Q: What does GGA-PBEsol give for Ge substituting for As in KNa2AsI6 (R3) (1 in 4)?
A: The net spin moment of the cell is 1 μB and the largest spin moment on one atom is 0.175 μB.

Q: What does GGA-PBEsol give for a Ta-on-Ti substitution (next to 9 Pd and 5 Ti) in tetragonal Ti3Pd5 (No. 123) (1 in 12)?
A: The density of states within about 0.4 eV of the Fermi level is 0.781 states/eV per atom.

Q: What does r2SCAN meta-GGA give for the (110) surface of Ba2Ta2O7 (C2/m) (18.6 Å film)?
A: The electron affinity is 1.87 eV.

Task: estimate the EAM (force field) result for CoCu2Al3 (P3m1) (remark: doubtful: it relaxed to a cell whose proportions differ from the given one's by over 8%).
Answer: lowest optical phonon at the zone centre (negative if imaginary) 51.49 cm⁻¹

Q: What does AM05 give for an Ir-on-Pt substitution (4-fold site) in monoclinic Pd3Pt2NiGe3 (No. 6) (1 in 8)?
A: The density of states within about 0.4 eV of the Fermi level is 0.312 states/eV per atom.

Task: estimate the BEEF-vdW result for a neutral Mg vacancy (site 2 of 2) in Mg3Zn4O7 (C2) (28-atom cell).
Answer: net spin moment of the cell 2 μB and largest spin moment on one atom 0.325 μB

Task: estimate the GGA-PBEsol result for a (0001) film of Pt2AuSn4 (about 9 Å thick (on the ordered crystal's own axes)).
Answer: lattice constant a 4.377 Å, mean distance to the nearest neighbour 2.728 Å and height between the outermost atoms 7.238 Å

Task: estimate the rev-vdW-DF2 result for the (001) surface of V3SiC (Pnma) (11.1 Å film) (remark: doubtful: the k-mesh, or the interpolation on it, may be too coarse).
Answer: work function 4.44 eV

Task: estimate the PET-MAD-S 1.6 (machine-learned potential) result for a (3 1 1) slab of fcc elemental silver (12.2 Å film).
Answer: surface energy 1.09 J/m²
Measurements on Ag (Fm-3m) find a mean surface energy of 1.14 J/m² (crystal-vapor).

Task: estimate the HISS result for a (1 0 1) slab of tetragonal Tl2PtCl4Br2 (No. 139) (11.4 Å film) (remark: doubtful: it includes the strain energy of another functional's geometry).
Answer: surface energy 0.05 J/m²

Task: estimate the AM05 result for ScCoRhSn (Pmmm).
Answer: net magnetic moment 0.18 μB per atom

Task: estimate the r²SCAN+D3(BJ) result for a two-dimensional (2D) nanosheet of orthorhombic La2SeSTe4 (No. 38) (2 layers).
Answer: calculated band gap 0.00 eV